{"compound": "SnLiKS2", "space_group": "C2/m", "method": "MS2", "hole mass (harmonic mean over directions) [m_e]": 1.986}
{"compound": "CdInF3", "space_group": "Pm-3m", "method": "mBJ", "hole mass (harmonic mean over directions) [m_e]": 2.215}
{"compound": "AlIrZrMg", "space_group": "F-43m", "method": "DFT-LDA", "hole mass (harmonic mean over directions) [m_e]": 0.614}
{"compound": "AlScBeSe4", "space_group": "I-4", "method": "BEEF-vdW", "hole mass (harmonic mean over directions) [m_e]": 3.267, "shear modulus (Hill average) [GPa]": 16.38, "Young's modulus (Hill average) [GPa]": 43.07, "elastic constant C11 [GPa]": 55.40, "elastic constant C12 [GPa]": 28.95}
{"compound": "Si2SeS3", "space_group": "C2", "method": "r2SCAN meta-GGA", "hole mass (harmonic mean over directions) [m_e]": 1.250, "highest zone-centre vibration of the computed cell [cm⁻¹]": 538.7, "energy of mixing from SiS2 and SiSe2 in the I-42d structure [meV/atom]": 5.728}
{"compound": "AlMg2NaS4", "space_group": "I-42m", "method": "r²SCAN+D3(BJ)", "remark": "doubtful", "hole mass (harmonic mean over directions) [m_e]": 1.805}
{"compound": "Ag4TiGeS6", "space_group": "P1", "method": "r2SCAN meta-GGA", "remark": "doubtful", "hole mass (harmonic mean over directions) [m_e]": 2.309}
{"compound": "HgZnMgCl6", "space_group": "Cm", "method": "LMBJ", "remark": "doubtful", "hole mass (harmonic mean over directions) [m_e]": 1.524}
{"compound": "Mg3CdSeTe3", "space_group": "Amm2", "method": "r²SCAN+SOC", "hole mass (harmonic mean over directions) [m_e]": 0.427}
{"compound": "Al2InScO6", "space_group": "P-3m1", "method": "rMS-RPBEl", "hole mass (harmonic mean over directions) [m_e]": 1.602}
{"compound": "BiLaSr2O6", "space_group": "R-3", "method": "r2SCAN meta-GGA", "hole mass (harmonic mean over directions) [m_e]": 1.654}
{"compound": "Y2LiO3H", "space_group": "Immm", "method": "PBEsol+U", "hole mass (harmonic mean over directions) [m_e]": 0.756}
{"compound": "CsZn2GaSe4", "space_group": "I222", "method": "r²SCAN+D3(BJ)-ATM", "hole mass (harmonic mean over directions) [m_e]": 1.009}
{"compound": "KAl2F7", "space_group": "Cmmm", "method": "r²SCAN+D3(BJ)-ATM", "remark": "doubtful", "hole mass (harmonic mean over directions) [m_e]": 3.883}
{"compound": "PbIn2ICl5", "space_group": "P1", "method": "r2SCAN meta-GGA", "remark": "doubtful", "hole mass (harmonic mean over directions) [m_e]": 1.843}
{"compound": "SnCu2BeSe3S", "space_group": "P1", "method": "r2SCAN meta-GGA", "hole mass (harmonic mean over directions) [m_e]": 0.357, "highest zone-centre vibration of the computed cell [cm⁻¹]": 490.9, "energy of mixing from BeCu2SnSe4 and BeCu2SnS4 in the I-4 structure [meV/atom]": 3.262}
{"compound": "CoZnI3Br", "space_group": "P1", "method": "HSE06+D3(BJ)", "remark": "doubtful", "hole mass (harmonic mean over directions) [m_e]": 0.691}
{"compound": "AlZn2KS4", "space_group": "I-42m", "method": "DFT (PBEsol)", "remark": "doubtful", "hole mass (harmonic mean over directions) [m_e]": 1.644}
{"compound": "RbKCs2Se2", "space_group": "P-4m2", "method": "PBEsol+D3(BJ)", "hole mass (harmonic mean over directions) [m_e]": 1.831}
{"compound": "TiZrZn2N4", "space_group": "P2/m", "method": "DFT (PBEsol)", "remark": "doubtful", "hole mass (harmonic mean over directions) [m_e]": 0.578}
{"compound": "ScZn2SbS3O3", "space_group": "P1", "method": "AM05", "hole mass (harmonic mean over directions) [m_e]": 1.321}
{"compound": "Cu2YLaS4", "space_group": "P-3m1", "method": "r2SCAN meta-GGA", "hole mass (harmonic mean over directions) [m_e]": 0.757}
{"compound": "Bi3Sr4Rb3KAs", "space_group": "I4mm", "method": "r²SCAN+SOC", "remark": "doubtful", "hole mass (harmonic mean over directions) [m_e]": 0.839}
{"compound": "TaRbOBr4", "space_group": "C2", "method": "MVS", "remark": "doubtful", "hole mass (harmonic mean over directions) [m_e]": 1.696}